Formula; System; Method; Remark; Isotropic ³¹P hyperfine coupling a [MHz]; Axial ³¹P hyperfine coupling b (A∥ = a + 2b) [MHz]
GaP; Vac_Ga–Si_Ga pair, charge 0, spin 1, about Cs symmetry, nucleus: P with 4 Ga at 2.36 to 2.39 Å, 3.85 Å from the atom with the most spin, mean of 2 alike; PBEsol on HSE06 geometries; "the isotropic part lacks core polarization; in a test radical the isotropic part was over 25% off the all-electron value"; 17.5; 7.37
InP; P_In–C_P pair, charge 0, spin 1/2, about Cs symmetry, nucleus: P with 3 In at 2.56 to 2.58 Å and 1 P at 2.60 Å, with the most spin; r²SCAN on HSE06 geometries; the isotropic part lacks core polarization; 752; 60.7